DFT results

1. WO3 (P4/nmm), +3% uniaxial strain along [110]: PBEsol (remark: doubtful) strain energy E$_{s}$ 27.90 meV/atom, longitudinal stress in uniaxial tension (+) or compression (−) 12.02 GPa